Calculated properties

formula & symmetry & system & theory & remark & result \\
\hline
Si-O scission of Si(CH$_{2}$OH)(OH)$_{2}$-OSiH$_{3}$ by H2O aided by H$_{3}$PO$_{4}$ in water, modelling a low-k film or a silane-derived monolayer & - & extra explicit waters: 3, etchant: 1 M, mechanism: associative & r2SCAN-D4/SMD//B3LYP-D4 & this method missed its lab check & Gibbs free energy barrier at 25 °C (largest rise from the reactants or any preceding minimum) 64.4 kJ mol⁻¹; log10 of the Eyring rate constant per bond (s⁻¹) at 25 °C and 1 M etchant 1.5 \\
PH3 adsorbed on AlN(0001), with OH on three in four of the top Al atoms and H2O on the rest & - & coverage 1.00 per nm², intact & HSE06-D3//r2SCAN+rVV10 & not checked against measurements; the slab has an unscreened polarization field; the surface is metastable, as it has a lower form & E$_{ad}$ (negative values indicate attraction to the surface) -0.29 eV \\
α-cristobalite SiO$_{2}$(101) surface with 4.9 single silanol groups/nm² & - & reaction O-SiH2(NEt2)* + NH2 → O-SiH2(NEtCHMe)* + NH3 (hydrogen abstraction by a radical; following O-H* + SiH2(NEt2)2 → O-SiH2(NEt2)* + HNEt2; the grafted Si is bonded to one O of the surface), computational cell spanning 1.63 nm^2 & transition-state theory on r2SCAN+rVV10 & not checked against measurements; depends by tenths of an eV on whether the radical is hydrogen-bonded; depends on whether the radical takes a hydrogen bond & lg(k/s⁻¹) for passage over the barrier from the adsorbed state at 100 °C 10.4; lg(k/s⁻¹) for passage over the barrier from the adsorbed state at 200 °C 11.0 \\
zincite (OZn) & - & S$_{\mathrm{O}}$-Cu$_{\mathrm{Zn}}$ pair, charge +2, spin 1/2, about C1 symmetry, nucleus: S with 1 O at 1.65 Å, 1 Cu at 2.18 Å and 2 Zn at 2.38 to 2.41 Å, part of the defect, 2.18 Å from the atom with the most spin & r2SCAN on HSE06 geometries & - & ³³S NQCC -43.8 MHz; Voronoi spin population of the atom 0.212 electrons \\
O vacancy near the amorphous La$_{2}$O$_{3}$/amorphous SiO$_{2}$ interface & - & 0.3 Å deep in the a-SiO$_{2}$ layer measured from interface 1, bonded to 2 La and 1 Si & HSE & one site in one model; a metastable level; not converged with the cell's size; this method missed its lab check; includes rebonding & mass-weighted displacement ΔQ between charge states +2 and +1 21.6 amu^½ Å \\
CoH(PF$_{3}$)$_{4}$* → CoH(PF$_{3}$)$_{3}$* + PF$_{3}$* on H-precovered (10.2 nm⁻²) Co/Si-terminated CoSi(100) & - & periodic surface cell of 1.56 square nanometres & harmonic transition-state theory on RPBE//rev-vdW-DF2 & only an estimate, as no saddle converged; may be too fast, as any rise to the separated fragments isn't counted; the reactant is unbound in this method, so this means little & log10(k$_{1}$/s⁻¹), forward step, T = 200 °C -25.0; log10(k$_{1}$/s⁻¹), forward step, T = 300 °C -18.7; log10(k$_{1}$/s⁻¹), forward step, T = 400 °C -14.3 \\
hexagonal C$_{2}$SiTi$_{3}$ & P6$_{3}$/mmc & Sn$_{\mathrm{Si}}$ & r²SCAN & not checked against measurements & dissolution energy of Sn with elemental bulk Sn and Si as reference states 0.42 eV \\
splitting of HCOOH* into HCO* and OH* on the (321) face of molybdenum with preadsorbed fluorine at 10.8 × 10¹⁴ cm⁻² & - & periodic surface cell of 1.11 square nanometres & r2SCAN+rVV10//rev-vdW-DF2 & not checked against measurements; the layer rearranges into a higher form than its reference, and a lower one may exist & ΔE$_{rxn}$ (species adsorbed separately) -1.11 eV \\